Crystal	Space group	System	Theory	Remark	Result
amorphous HfO2 on amorphous SiO2	-	Hf atom (bonded to 6 O at 1.95 to 2.36 Å and 1 F at 2.09 Å; bonded to the added F; 1.4 Å into the amorphous HfO2 from the interface) at an O vacancy with added F (charge -1; 1.6 Å into the amorphous HfO2 from the interface) in a stack	HSE06 ΔSCF	atoms' shifts narrowly missed their lab check; one small model of the interface; includes a wider rearrangement of the stack; atoms move off their sites; the frozen core made Hf's shifts 21% too large in test molecules	XPS binding-energy shift of Hf 4f from the same atom's defect-free value 0.02 eV
lone tungsten atom on a free-standing one-layer 1H-MoS₂ membrane with one vacant S column (two S atoms missing)	-	at the site where it adsorbs	r2SCAN+rVV10	-	Bader charge of W 0.41 e; W magnetic moment (Hirshfeld) 0.00 Bohr magnetons; net spin magnetization 0 Bohr magnetons; nearest-neighbour W–Mo distance 2.40 Å; nearest-neighbour W–S distance 2.57 Å
gaseous ZnMe(OiPr)	-	name: isopropoxo(methyl)zinc	binary-encounter-Bethe (BEB) theory on Hartree-Fock orbitals with an ωB97M-V threshold	not checked against measurements	maximum total electron-impact ionization cross section 15.1 Å²; electron energy E_max at peak ionization cross section 82 eV
bare TiN(100)	-	inhibitor layer of aniline (bound by aniline → C6H6N* + ½ H2), 1.78 nm² cell	optB88-vdW//r2SCAN+rVV10	r2SCAN+rVV10 missed its lab check on layers' densities and losses; its electronic state is in doubt	differential reaction energy per molecule between coverages of 3.4 and 3.9 nm⁻² -1.10 eV; differential reaction energy per molecule between coverages of 3.9 and 4.5 nm⁻² -1.10 eV; differential reaction energy per molecule between coverages of 4.5 and 5 nm⁻² -0.29 eV
ionizing electron–molecule collision e + Al(NCO) → NCO + Al⁺ + 2e in the gas phase	-	-	CCSD(T)//ωB97X-D3(BJ)	not checked against measurements	thermodynamic threshold energy at 0 K 11.26 eV
CH₃ on Mo(110) with 10.7 preadsorbed F atoms per nm²	-	surface cell area 1.12 nm²	r2SCAN+rVV10//rev-vdW-DF2	the same calculation in rev-vdW-DF2 missed its lab check on clean surfaces; the layer has a lower arrangement that the search missed	energy of adsorption (negative = exothermic) -2.32 eV; shift in adsorption energy vs. the clean surface (positive if weaker) 0.33 eV
CH₃CF₂CH₃⁺ → H⁺ + CH₃CF₂CH₂ in the gas phase	-	parent molecule: 2,2-difluoropropane	ωB97M-V//ωB97X-D3(BJ)	not checked against measurements	D(0 K) 6.82 eV
bare (100)-oriented silicon surface with asymmetric dimers in a primitive (2×2) pattern	-	surface Si atom (bonded to 3 Si, and to Si of the adsorbate; 0.2 Å below the adsorbate-free surface's top heavy atom) beside reacted SiMe3(NHSiMe3) (split into C3H9Si (on Si) and C3H10NSi (on Si)), at a coverage of 0.85/nm²	r2SCAN ΔSCF on r2SCAN+rVV10 geometries	its lab check passed, but had no case like this; other products may be lower	Si 2p3/2 core ionization energy (relative to the vacuum level of the surface with no adsorbate, calibrated using one experimental peak) 104.12 eV; Si 2p3/2 relative binding energy (substrate line set to zero) -0.12 eV; ΔBE_initial(Si 2p3/2) vs. substrate peak -0.20 eV; final-state relaxation term in BE(Si 2p3/2) − BE(substrate Si 2p3/2) 0.08 eV
H interstitial near the interface of pseudomorphic Al₀.₂₅Ga₀.₇₅N with GaN(0001)	-	2.5 Å into the Al0.25Ga0.75N from interface 1, the Ga face, (0001), of GaN against Al0.25Ga0.75N, bonded to 1 Ga + 1 N at charge +1, bonded to 1 Al + 2 Ga at charge -1	HSE06 hybrid DFT	one site in one model; a metastable level; this method missed its lab check	optical (vertical) defect level for charge 0 → -1, referenced to the valence band edge of GaN 3.10 eV; Franck-Condon shift in the final state of the 0 → -1 charge transition 1.14 eV; optical (vertical) defect level for charge -1 → 0, referenced to the valence band edge of GaN 1.00 eV; Franck-Condon shift in the final state of the -1 → 0 charge transition 0.96 eV; ΔQ (0/-1) 2.0 amu^½ Å
bare amorphous Al₂O₃ surface	-	MoO2Cl2 adsorbed on a full inhibitor layer of (dimethylamino)trimethylsilane (bound by SiMe3(NMe2) → SiC4H12N* + CH3*; 0.9 per nm²), 1.11 nm² periodic slab, gas held at 10 Pa	transition-state theory on rev-vdW-DF2//r2SCAN+rVV10	not checked against measurements; one patch of a glass that a learned potential made; with estimated vibrations	log10 θ_mol,eq (fractional, non-reactive) at 400 °C -3.9
slab model of the orthorhombic Pca21 Hf₀.₅Zr₀.₅O₂ (011) surface (free-standing, 8 cation layers)	-	polar axis c, Hf and Zr in alternate planes, with 1 × (O replaced by NH) on each face per 37 Å² cell, faces named by its polarization as cut	HSE06 on r2SCAN+rVV10 geometries	not checked against measurements; the film left that phase as it relaxed, and what it became depends on the search; sensitive to the arrangement of H	vacuum level difference between the polar faces (positive minus negative) -0.03 eV
β-Ga₂O₃	-	C_O, O site in a shell of 3 Ga, mean radius 1.91 Å, charge states +3 and +2 with net moments of 1 μB and 0 μB respectively, the +3 state being metastable	HSE06 hybrid DFT	it has rearranged away from the named sites; one charge is never the lowest (negative U)	ΔQ (+3/+2) 2.93 amu^½ Å; largest atomic displacement between the +3 and +2 charge states 0.18 Å
[CeF₇]3- in aqueous media	-	capped octahedral, singlet	B3LYP-D4/C-PCM with 12 explicit outer waters	-	average Ce–F bond length 2.242 Å; H-bond count with outer waters (solute as donor) 0.00; number of H-bonds accepted by the solute from the outer waters 12
amorphous multicomponent oxide with In, Ga and Zn cations in a mole ratio of 1:1:2	-	Ga atom (bonded to 4 O; 3.32 Å from the defect) at an O vacancy holding one H (charge +1; as H on metal; the missing O was bonded to 1 In, 1 Ga and 2 Zn; nearest metals Zn at 1.6 Å, In at 2.0 Å, Ga at 2.5 Å, Zn at 3.1 Å and Zn at 3.3 Å)	HSE06 on r2SCAN geometries	such values missed their lab check; a learned potential made the glass; includes a lasting rearrangement of the glass	⁷¹Ga QCC (C_Q) 12.2 MHz
protolytic ligand substitution of IrF₆(g) with (CH₃)₃CNH₂(g) that produces Ir((CH₃)₃CNH)F₅(g) and releases HF(g)	-	-	ωB97M-V//ωB97X-D3(BJ)	-	Eckart tunneling factor at the highest transition state (100 °C, quartet path) 1; Eckart tunneling factor at the highest transition state (200 °C, quartet path) 1; Eckart tunneling factor at the highest transition state (300 °C, quartet path) 1; Eckart tunneling factor at the highest transition state (400 °C, quartet path) 1
amorphous ternary oxide containing indium and zinc in a mole ratio of 1 to 1	-	O atom (neighbours Zn at 1.93 Å (which has 4 O), Zn at 1.96 Å (2 O), Zn at 1.97 Å (5 O), In at 2.12 Å (5 O); 3.06 Å from the defect) at an O vacancy (charge 0; the missing O was bonded to 1 In and 3 Zn; nearest metals Zn at 1.4 Å, Zn at 1.8 Å, Zn at 1.9 Å, In at 2.3 Å and Zn at 3.0 Å)	HSE06 on r2SCAN geometries	such values missed their lab check; a learned potential made the glass; the sign means little, as η is near 1	¹⁷O C_Q -1.28 MHz; quadrupole asymmetry parameter η 0.97
non-crystalline Si₃N₄ with 4.3 surface NH₂ and 4.3 surface NH per square nanometer	-	reaction Ru(tmm)(CO)3 → Ru(tmm)(CO)2* + CO (Ru(tmm)(CO)3 = tricarbonyl(trimethylenemethane)ruthenium) at a full inhibitor layer of butanal (bound by butanal → C4H8O*; 0.9 per nm²), 1.16 nm² supercell	rev-vdW-DF2//r2SCAN+rVV10	not checked against measurements; an unconfirmed saddle; its edge-sharing tetrahedra may be unusually reactive; one patch of a glass that a learned potential made; the slab has a lower form	energy of the transition state with respect to the separated reactants 1.01 eV; barrier height measured from the adsorbed state 1.64 eV; ΔETS = ETS(with inhibitor) − ETS(without inhibitor), best site on each surface 0.02 eV
a-SiC:H with 42 at.% H (modeled as Si₄₀C₄₄H₆₀)	-	reaction Si-H + H2 → Si-H + H2 of one molecule with one Si-H bond, for one representative 1.48 Å bond, attacked Si with Si–H 1.48 Å and Si–C 1.84, 1.88 and 1.95 Å, leaving H bonded to 1 Si	transition-state theory on r2SCAN+rVV10	not checked against measurements; the glass is a bond-switching model; other bonds change too; no tunnelling or back reaction	decadic logarithm of the kinetic prefactor in s⁻¹ with the zero-point vibrational term at 900 °C 10.7
gaseous WBr2	-	name: tungsten dibromide	r2SCAN-D4//ωB97X-D3(BJ)	-	quintet-to-triplet electronic energy change 0.72 eV
amorphous ternary oxide containing gallium and zinc in a mole ratio of 5 to 1	-	Zn atom (bonded to 4 O; 2.64 Å from the defect) at interstitial H (charge +1; as a hydroxyl; nearest metals Ga at 2.5 Å, Ga at 2.5 Å, Zn at 2.6 Å, Zn at 2.9 Å and Ga at 3.1 Å)	HSE06 on r2SCAN geometries	such values missed their lab check; a learned potential made the glass	⁶⁷Zn NMR quadrupolar coupling parameter C_Q -17.9 MHz
formation of Ir(acac)* and O* from IrO(acac)* on the Ir(111) facet	-	acac: acetylacetonate	rev-vdW-DF2	-	Ir-O bond length in the transition state (breaking bond) 2.52 Å; magnitude of the imaginary vibrational wavenumber at the saddle point, slab kept rigid 166 cm⁻¹; q_ads(TS), net Bader charge -0.53 e; change in forward activation energy on including zero-point energy -0.02 eV
the gas-phase dissociation dioxane⁺ → C4H7O2⁺ (SMILES [CH]1COCCO1) + H	-	parent molecule: 1,4-dioxane	ωB97M-V//ωB97X-D3(BJ)	not checked against measurements	D(0 K) 1.53 eV
reaction HCl + SiH₂(GeH₃)₂ → SiH₂Cl(GeH₃) + GeH₄ in aqueous solution	-	undissociated solutes at 1 mol L⁻¹ in pure water, no explicit solvent molecules	ωB97M-V/SMD//B3LYP-D4	checked against only a few measurements	Gibbs free energy change for the reaction at 25 °C -70.3 kJ mol⁻¹; reaction electronic energy -66.8 kJ mol⁻¹
aqueous GeF₃-H + F⁻ reaction (Ge–H scission)	-	with 3 extra explicit water molecules and 1 M etchant, via an associative route	LC-ωPBE-D3(BJ)/SMD//B3LYP-D4	this method missed its lab check; no saddle was found, so a constrained structure stands in for it	relative Gibbs energy of TS1 (Ge-O bond forming and H transfer, 25 °C, separated reactants taken as zero) 55.8 kJ mol⁻¹
hcp Co	-	Ti_Co	RPBE	this method missed its lab check	minimum principal component of the elastic dipole tensor (positive = expansive) 4.2 eV; middle principal value of the elastic dipole tensor Pij (positive = expands the crystal) 4.2 eV; P1 (elastic dipole principal values ordered P1 ≥ P2 ≥ P3, positive for dilatation of the crystal) 4.9 eV
ferroelectric TaLiO₃	R3c, #161	Alᵢ, μi = μi(pure element) for every species	r2SCAN with HSE06 band edges	a lower state may be missing; the guest may have taken a host atom's site; not checked against measurements	defect formation energy with EF halfway between the VBM and CBM -4.83 eV; favored charge state for the Fermi level at the gap center 3 e
single Co adatom on one layer of pseudomorphic Ru on Ta(110)	-	-	DFT (PBEsol)	functionals disagree on its spin; the clean slab's structure differs between functionals; the added element's arrangement is assumed	minimum adatom–Ru distance at the TS of the lowest-barrier hop 2.25 Å; height above the topmost atom of the clean surface at the saddle point of the lowest-barrier hop 0.06 Å; Bader charge at the saddle point for the most favorable hop -0.32 e; magnitude of the Hirshfeld atomic spin population N↑ − N↓ of the adatom at the easiest hop's saddle point 0.00 Bohr magnetons
atomic Cl adsorbed on N-terminated ε-TaN(10-11)	-	-	RPBE//rev-vdW-DF2	the same calculation in rev-vdW-DF2 missed its lab check	energy of adsorption (negative = exothermic) -4.26 eV; reaction energy of formation from gaseous HCl and gaseous H₂ -2.06 eV
gas-phase reaction TiMe4 + HF → TiMe3F + CH4	-	-	ωB97M-V//PBE0-D3(BJ)	not checked against measurements; the reactants first form a complex; the barrier from the reactants' complex may be much higher	HTS − ΣH(separated reactants) at 298 K, one step -8.6 kJ mol⁻¹; single-step Gibbs energy of the transition state relative to separated reactants at 298 K and 1 bar 33 kJ mol⁻¹; single-step Gibbs energy of the transition state relative to separated reactants at 500 K and 1 bar 60 kJ mol⁻¹; single-step Gibbs energy of the transition state relative to separated reactants at 700 K and 1 bar 88 kJ mol⁻¹
zinc-blende InAs	F-43m	Ti on In's site	DD-RSH-CAM	-	r_min(Ti–As), charge state q = 0 2.55 Å; magnitude of the Ti displacement from its lattice site for defect charge 0 0.09 Å
SiH(NMe2)3 adsorbed on amorphous SiO2 with 4.1 OH per nm²	-	non-dissociative adsorption, θ = 0.69 nm⁻²	rev-vdW-DF2//r2SCAN+rVV10	the same calculation in r2SCAN+rVV10 missed its lab check; one small patch, and a learned potential made the glass; the surface is metastable, as it has a lower form	adsorption energy, defined as E(adsorbate/surface) − E(surface) − E(free adsorbate) -1.20 eV
Pca2₁ ZrO₂ with 3.12% Mg on cation sites, compensated by vacancies on 1.56% of O sites	-	(001) thin film, in-plane biaxial strain -2%, one Zr₃₁MgO₆₃ quasirandom supercell, homogeneous ferroelectric switching with the path passing through the tetragonal polymorph	HSE06 on r2SCAN+rVV10 geometries	not checked against measurements	transition-state energy for polarization switching, relative to the initial polar state 31.4 meV per formula unit